First-principles data

At the r2SCAN+rVV10 level, the reaction H2Se(g) → SeH* + H* (dissociative adsorption; SeH goes to the In atom and H to the As atom) at two bonded surface atoms (bare In and bare As) on clean (110) surface of InAs (1.57 nm² surface cell) shows a Bader charge of the reacting As atom at the transition state of -0.67 e, a Bader charge of the reacting In atom at the transition state of 0.85 e, a Bader charge of the reacting Se atom at the transition state of -0.20 e and a Bader charge of the reacting H atom at the transition state of 0.04 e.